First-principles data

Sr<sub>3</sub>CaBi<sub>2</sub> (Immm)
functional: DFT (r2SCAN)
volume per atom: 38 Å3/atom

Be<sub>2</sub>NiO<sub>4</sub> (R-3m)
functional: r2SCAN+rVV10
magnetic moment per atom: 0.0 μB per atom